Calculated properties

formula  symmetry  method  result
CdFe2I2Br6  P-3  HSE06 hybrid DFT  calculated energy gap 1.99 eV
C$_{23}$H$_{18}$Ag$_{2}$N$_{12}$  P1  r²SCAN+rVV10  average volume per atom 11.4 Å³ per atom
C$_{27}$H$_{33}$N$_{3}$O$_{5}$  P1  r²SCAN+rVV10  average Bader volume of C 8.3 Å^3; average Bader volume of H 6.1 Å^3; average Bader volume of O 17.3 Å^3; average Bader volume of N 13.1 Å^3
MgMoTeO$_{6}$  P2$_{1}$2$_{1}$2  r²SCAN+rVV10  principal EFG component V$_{zz}$ at the Mg site -0.91 ×10²¹ V/m²; electric field gradient asymmetry η at the magnesium nucleus 0.81; unsigned quadrupole coupling constant (QCC) of Mg 4.38 MHz; highest pure quadrupole resonance frequency of magnesium 1.20 MHz; principal EFG component V$_{zz}$ at the Mo site -9.50 ×10²¹ V/m²; electric field gradient asymmetry η at the molybdenum nucleus 0.60